HSE06-D3(BJ)//r2SCAN+rVV10 with a ωB97M-V cluster correction gives the etch step (*O)Si(OH)3 + H2O(g) + NH3(g) → *OH + NH3(g) + Si(OH)4(g) (H2O breaking the last Si-O back bond, with NH3 as the proton's relay; once the site has reacted with 1 H2O) on α-quartz SiO2(0001) with 9.7 geminal silanols per nm² (1.44 nm² cell) (remark: r2SCAN+rVV10 missed its lab check on barriers; other bonds change too) an activation energy of the reverse reaction starting from the adsorbed products of 0.37 eV and a ΔE_overall (maximum of later-state minus earlier-state energy, incl. desorption) of 1.99 eV.
r2SCAN+rVV10 predicts that the etch step (*Si)GeI3 + H(g) → *Si• + GeHI3(g) (H• breaking the last Ge-Si back bond, from the Ge side) on Si(111), with one H on each top Si atom (1.15 nm² cell) (remark: this method missed its lab check on barriers; its electronic state is in doubt; semilocal DFT tends to lower or remove radicals' barriers) has an activation energy of the reverse reaction, measured from the adsorbed products of 1.06 eV and a max_(i<j) (E_j − E_i) along the reaction path, including desorption of 0.38 eV.